amorphous HfO2 with 6.7 OH per nm², dimethylbis(methylcyclopentadienyl)hafnium adsorbed on a full inhibitor layer of aniline (bound by aniline + OH* → C6H6N* + H2O; 4.2 per nm²), 1.19 nm² cell by rev-vdW-DF2//r²SCAN+rVV10 (remark: not checked against measurements; crowded by its periodic images; one patch of a glass that a learned potential made) -> molecular E_ads, negative for exothermic adsorption -0.64 eV
indium gallium zinc oxide [R3m], Bi replacing Zn by DD-RSH-CAM + a hydrogenic model with r²SCAN's band mass (remark: spin-orbit coupling matters here, and is left out; the host's gap may be too wide) -> (+/0) thermodynamic transition level above the valence band edge 4.44 eV, donor ionization energy (+/0) 0.03 eV
indium phosphide [F-43m], Si on In's site at the In core of the 30° Shockley partial, Burgers vector 1/6⟨112⟩, line along ⟨110⟩, glide plane (111), core structure: glide set, with its core atoms paired along the line, one defect per 16.7 Å of line by r2SCAN -> nearest-neighbor distance of Si at the dislocation core, charge state +1 2.28 Å, net atomic charge of Si at the dislocation core from Löwdin population analysis, charge state +1 0.27 e, separation between the most favourable binding site and the centre of the dislocation core in charge state +1 0.8 Å, percentage excess in Voronoi volume, in the pristine core, at its preferred site in charge state +1 5.0 %
amorphous Si3N4 with 4.3 NH2 and 4.3 NH per nm², 1-hexene adsorbed, 1.16 nm² cell by transition-state theory on optB88-vdW//r²SCAN+rVV10 (remark: not checked against measurements; one patch of a glass that a learned potential made; the slab has a lower form) -> Arrhenius activation energy Ea,des for desorption of the intact molecule, T = 250 °C 0.69 eV, log10 of the molecular desorption rate constant in s⁻¹ at 150 °C 8.5, log10 of the molecular desorption rate constant in s⁻¹ at 250 °C 10.1, log10 of the molecular desorption rate constant in s⁻¹ at 350 °C 11.1, log10 of the molecular desorption rate constant in s⁻¹ at 450 °C 11.9
Σ9 (114)[1-10] symmetric tilt grain boundary in bcc Mo by r2SCAN (remark: not checked against measurements) -> W_sep (work of separation) 4.62 J/m²
aqueous cleavage of the Ge-N bond of Ge(OH)3-NHGeH3 (a cluster model of germanium oxynitride) by HF with H3O⁺, associative reaction path, 1 M etchant as a preformed complex, 3 added explicit waters by r²SCAN-D4/SMD//B3LYP-D4 (remark: this method missed its lab check; the change with temperature is unreliable) -> log10 of the reaction rate per bond in 1/s from the Eyring equation at 80 °C with the preassociated etchant complex at 1 M 4.4
zirconium diboride [P6/mmm], vacancy-mediated Co diffusion, replacing zirconium, with a zirconium-site vacancy as its partner by HSE06 on r²SCAN geometries (remark: not checked against measurements; an upper bound; a lower path may be missing; a hybrid on so coarse a k-mesh is unreliable in a metal; activation energies built on it missed their lab check) -> migration energy in the (001) plane 4.61 eV
SiMe3(NHSiMe3) adsorbed on bare cubic TaN(100), distorted, intact molecule, surface coverage 0.65 nm^-2 by vdW-DF2 (remark: the same calculation in r2SCAN+rVV10 missed its lab check; the thin slab distorts; the surface is metastable, as it has a lower form; at best metastable, as a reacted form is lower in r2SCAN+rVV10) -> E_ads (negative for stable adsorption) -0.62 eV
Na interstitial in a-Ti42Si8N50, seeded in the largest open-volume sites and relaxed, site-averaged by r2SCAN (remark: not checked against measurements; a learned potential made the glass) -> formation energy in the Na-rich limit (bulk Na reference) -0.28 eV
reaction Ru(acac)2(CO)2(g) + 2 O3(g) → Ru(s) + 12 CO(g) + 7 H2(g), acac: acetylacetonate by r²SCAN+rVV10//rev-vdW-DF2 (remark: this method missed its lab check, putting depositions too far uphill) -> ΔE_rxn (electronic) 2.13 eV, reaction free energy at 200 °C with each gas at 1 bar -10.95 eV, reaction free energy at 300 °C with each gas at 1 bar -13.25 eV, reaction free energy at 400 °C with each gas at 1 bar -15.55 eV
chromium–gold neutral-atom pair in isolation, putative electronic ground state by scalar-relativistic r²SCAN -> ΔE from the lowest to the next-lowest electronic configuration found at R = 1.3 Å 0.31 eV, ΔE from the lowest to the next-lowest electronic configuration found at R = 1.4 Å 0.64 eV
a-SiCN:H with 39 at.% H (modeled as Si36N22C28H54), reaction Si-H + HBr → Si-Br + H2 of one molecule with one Si-H bond, attack at Si bearing 2 H and 2 C, leaving H attached to 1 Si, one 1.49 Å bond chosen as representative by rev-vdW-DF2 on r²SCAN+rVV10 geometries (remark: barely checked against measurements; the glass is a bond-switching model; probably about 0.2 eV too low, to judge by coupled cluster on molecules) -> transition-state energy relative to the gas-phase molecule and pristine glass 0.93 eV, activation energy relative to the molecule's lowest-energy state next to the bond 1.29 eV
m-zirconia, C replacing O, charge +3, spin 1/2, on the O site with 3 Zr at a mean 2.09 Å, about C1 symmetry, nucleus: Zr with 6 O at 2.06 to 2.21 Å and 1 C at 2.33 Å, 2.33 Å from the atom with the most spin by DD-PBE0 on HSE06 geometries -> ⁹¹Zr quadrupole coupling constant CQ 39.1 MHz, atomic spin population (Voronoi partitioning) 0.111 electrons
gaseous TiCl3(OMe), name: trichloro(methoxo)titanium by ωB97M-V//ωB97X-D3(BJ) (remark: not checked against measurements; unsure, as CCSD(T) disagrees) -> adiabatic electron affinity (EA_a) 2.43 eV, anion VDE 3.03 eV
(001) slab in vacuum with 6 cation layers cleaved from bulk θ-Al2O3 (space group C2/m), indexed on a 11.8 × 2.9 × 5.6 Å cell, 2×1 cell, with 2 × (O replaced by NH) on each face per 34 Å² cell by PBEsol on r²SCAN+rVV10 geometries (remark: not checked against measurements; sensitive to the arrangement of H) -> size of the vacuum-level shift from one face to the other 0.00 eV
near-interfacial V_O defect with one H atom added, a-Al2O3 on a-InGaZn4O7, a-Al2O3 side of interface 1, d = 0.1 Å by HSE06 (remark: one site in one model; a nearby site is lower; a lower state of another sort isn't counted; a lower structure may be missing; not checked against measurements) -> H dissociation energy to interstitial H 4.5 Å into a-Al2O3, EF at the CBM of a-InGaZn4O7 -0.20 eV
Cu [Fm-3m], jump of one solute Nb atom into a neighboring Cu vacancy, 2.53 Å jump with fractional vector 0, 0.5, 0.5 by LAK + a wind-force scattering model (remark: the same calculation in r2SCAN missed its lab check; may depend on the cell's size) -> wind effective charge–resistivity product K for current along the hop direction (negative if the atom is pushed with the electrons) -688 μΩ·cm
H-terminated 4H-SiC(0001), reaction CH4(g) + H* → CH3* + H2(g) (exchange with a surface group; the two bonds swap partners) at a surface Si atom, A = 0.98 nm² per surface cell by r²SCAN+rVV10 -> R(C-Si) in the transition-state geometry, new bond 2.25 Å, R(H-H) in the transition-state geometry, new bond 1.18 Å, d(C–H) at the TS (bond cleaved) 1.25 Å, d(Si–H) at the TS (bond cleaved) 1.94 Å, lower bound on the TS imaginary frequency 809 1/cm
clean RuAl(110), surface Ru atom (bonded to 6 Al and 4 Ru, and to 2 C of the adsorbate; 0.2 Å above the adsorbate-free surface's top heavy atom; one of 2 alike) beside reacted Cr(CO)6 (split into C5CrO5 (on Al and Ru) and CO (on Al and Ru)), surface concentration Γ = 1.00 nm⁻² by RPBE ΔSCF on r²SCAN+rVV10 geometries (remark: its lab check passed, but had no case like this; other products may be lower) -> Ru 3d5/2 BE shift from the substrate signal 0.48 eV
reaction of NH3 with MoO2(OH)–OMoO2OH (model compound for MoO3) that cleaves the Mo–O linkage in aqueous solution, pathway with the entering group first bound to the metal, at 1 M etchant with 3 more explicit waters by LC-ωPBE-D3(BJ)/SMD//B3LYP-D4 (remark: this method missed its lab check; includes the metal's uptake of water; the metal may hold too few waters; forms with a further bridge, which can be much lower, were left out) -> Gibbs free energy of the reactant complex relative to the separated reactants at 25 °C -51.3 kJ/mol, relative Gibbs energy of TS1 (Mo-N bond forming and H transfer, 25 °C, separated reactants taken as zero) 20.4 kJ/mol, ΔG(separated reactants → intermediate) at 25 °C, with the bond still intact and a new ligand other than water on the metal -18.8 kJ/mol, free energy of the product complex with respect to the isolated reactants at 25 °C 4.5 kJ/mol
the gas-phase dissociative electron attachment e⁻ + GeMe2Cl2 → GeMeCl2⁻ + CH3 by ωB97M-V//ωB97X-D3(BJ) (remark: not checked against measurements) -> minimum energy thermochemically required for the reaction at 0 K 0.46 eV
aqueous [Bi(C2H8N2)(H2O)5]³⁺ ion, pentagonal bipyramidal, singlet, ligand bound by 2 amine N; ligand, in any protonation state: ethylenediamine by ωB97M-V/SMD//B3LYP-D4 with 12 explicit outer waters -> net intrinsic atomic orbital charge of the outer-sphere water molecules 0.57 e
the gas-phase reaction MoCl5 + SiH4 → MoHCl4 + SiH3Cl by r²SCAN-D4//PBE0-D3(BJ) (remark: not checked against measurements) -> single-step enthalpy barrier at 298 K from separated reactants 57.5 kJ/mol
InSe monolayer, free-standing, with one top-side Se point vacancy and one Hf atom by RPBE on r²SCAN+rVV10 geometries (remark: not checked against measurements; may not be converged; the atom pulls one of the sheet's from its place; a trap on the path costs more to leave; the highest hop lies on one face, not in the crossing) -> top-to-bottom penetration barrier (Eb) from the as-landed adsorbed state 0.28 eV, Eb(bottom→top) through the sheet, referenced to the landing site 0.98 eV
Al(CH3)2 adsorbed on Al/Sc-terminated Al3Sc(111) by rev-vdW-DF2 (remark: this method missed its lab check) -> reaction energy of formation from solid aluminum, gaseous CH4 and gaseous H2 0.29 eV
zircon-type hafnium silicate, interstitial H atom, atoms exchanged with reservoirs of the pure elements by HSE06 (remark: a lower state may be missing; not checked against measurements) -> formation energy for EF in the middle of the band gap 0.93 eV, equilibrium charge state for a mid-gap Fermi level 1 e, E_form at the VBM (q = +1) -2.67 eV, E_form at the VBM (q = -1) 6.81 eV
Gd,Ge-codoped polar orthorhombic (Pca2_1) HfO2 with Gd on 12.5% and Ge on 6.25% of the cation sites and compensating vacancies on 3.12% of the O sites, fully relaxed Hf26Gd4Ge2O62 supercell, one special quasi-random structure by LDA (remark: not checked against measurements) -> unit-cell parameter a 5.182 Å, b-axis length 5.040 Å, c-axis lattice constant 5.052 Å
O-vacancy defect with NH added, near the a-HfO2/a-In3GaZn2O8 heterointerface, a-In3GaZn2O8 side of interface 1, d = 0.5 Å by HISS (remark: one site in one model; a lower structure may be missing; the passivant doesn't stay bonded at the defect; includes a wider rearrangement of the stack; not checked against measurements) -> binding energy (positive if bound) relative to a free NH radical, charge +2 before and after 2.62 eV, energy gain upon attaching a gas-phase NH radical (EF − E_VBM = 0 in amorphous In3GaZn2O8) 5.99 eV
gas-phase reaction MoOCl4 + B(OH)(OSiH3)2 → MoO(OB(OSiH3)2)Cl3 + HCl, second reactant: a molecular model of boron's hydroxyl; surface modeled: silica by ωB97X-D3(BJ) -> length of the newly formed Mo–O bond in the first product 1.88 Å, Mayer bond order of the new Mo-O bond in the first product 0.95, Mo Hirshfeld charge (first product) 0.89 e, interatomic distance R(H-Cl) of the newly created bond in the second product 1.28 Å, H–Cl Mayer bond order in the second product (new bond) 0.99
zinc-blende GaP [F-43m], Mg on Ga's site next to interstitial H, in its lowest form at each charge by r2SCAN (remark: not checked against measurements) -> P_min (q = 0), lowest principal value of the elastic dipole tensor Pij (P > 0 for expansion) 7.9 eV, intermediate eigenvalue of the elastic dipole tensor in charge state 0 (positive for lattice expansion) 8.8 eV, elastic dipole tensor, max. principal value (q = 0, > 0 for expansion) 8.8 eV
TiN(111) ending in a complete oxygen layer at the would-be nitrogen sites, with every third O atom bonded to H, tricarbonyl(trimethylenemethane)ruthenium adsorbed on a full inhibitor layer of trimethoxy(propyl)silane (bound by Si(nPr)(OMe)3 + H* → SiC5H13O2* + CH4O; 1.8 per nm²), A = 1.62 nm² per cell by r²SCAN+rVV10 -> shortest C–H distance between the molecule and an inhibitor (C in the molecule, H in the inhibitor) 2.65 Å, z(Ru, precursor) − z(top heavy atom, undisturbed layer) 0.6 Å, net Bader charge on the adsorbed molecule 0.00 e
the gas-phase reaction GeEt4 → GeHEt3 + C2H4 by ωB97M-V//PBE0-D3(BJ) (remark: not checked against measurements) -> enthalpy change of the reaction at 298 K 117.1 kJ/mol, reaction Gibbs energy, ΔrG, at T = 298 K and p = 1 bar 68 kJ/mol, reaction Gibbs energy, ΔrG, at T = 500 K and p = 1 bar 33 kJ/mol, reaction Gibbs energy, ΔrG, at T = 700 K and p = 1 bar -2 kJ/mol